DFT results

[r2SCAN on HSE06 geometries] GaN, B-F pair (B_Ga–F_i), charge 0, spin 1/2, about Cs symmetry, nucleus: Ga with 4 N at 1.90 to 1.96 Å, 4.41 Å from the atom with the most spin, mean of 2 alike (remark: the isotropic part lacks core polarization; in a test radical the isotropic part was over 25% off the all-electron value): Fermi contact term for ⁶⁹Ga = 25.3 MHz, Ga-69 dipolar hyperfine constant A_dip (A∥ = A_iso + 2A_dip) = 3.69 MHz
[DD-PBE0 on HSE06 geometries] beta-Ga2O3 (space group C2/m), Tc on Ga's site, charge +2, spin 1, on the Ga site with 6 O at a mean 2.00 Å, about C1 symmetry, nucleus: Ga with 6 O at 1.91 to 2.18 Å, 3.17 Å from the atom with the most spin (remark: the isotropic part lacks core polarization): Fermi contact term for ⁶⁹Ga = 29.2 MHz, Ga-69 dipolar hyperfine constant A_dip (A∥ = A_iso + 2A_dip) = 1.50 MHz
[r2SCAN on HSE06 geometries] zinc-blende GaAs (space group F-43m), Te on As's site next to a vacancy of Ga, charge 0, spin 1, about C3v symmetry, nucleus: Ga with 4 As at 2.45 to 2.46 Å, 4.85 Å from the atom with the most spin, mean of 3 alike (remark: the ground state is unsure; probably depends on the cell's size; the isotropic part lacks core polarization; in a test radical the isotropic part was over 25% off the all-electron value): Fermi contact term for ⁶⁹Ga = -6.49 MHz, Ga-69 dipolar hyperfine constant A_dip (A∥ = A_iso + 2A_dip) = 0.22 MHz